{"formula": "a-SiO₂ with a surface OH coverage of 4.1 per nm²", "case": "reaction O-H* + AlMe2(OiPr) → O-AlMe2* + iPrOH (AlMe2(OiPr) = isopropoxodimethylaluminium) at a full inhibitor layer of acetic acid (bound by AcOH + OH* → C2H3O2* + H2O; 3.4 per nm²), A = 1.45 nm², P = 10 Pa", "xc": "transition-state theory on HSE06-D3(BJ)//r2SCAN+rVV10", "remark": "not checked against measurements; one patch of a glass that a learned potential made; the slab has a lower form; with estimated vibrations", "log₁₀ of the net reaction rate per surface site (s⁻¹) at 150 °C, side reactions ignored": 0.8, "log₁₀ of the net reaction rate per surface site (s⁻¹) at 250 °C, side reactions ignored": 0.2, "log₁₀ of the net reaction rate per surface site (s⁻¹) at 350 °C, side reactions ignored": -0.4}